Computed values

1. TiNb3C2 [P3m1, trigonal]: WC computed band-gap energy 0.00 eV
2. ordered Ga0.6In0.4Bi [I-4m2, tetragonal], +1.6% (100) biaxial strain: r2SCAN+SOC computed band-gap energy 0.00 eV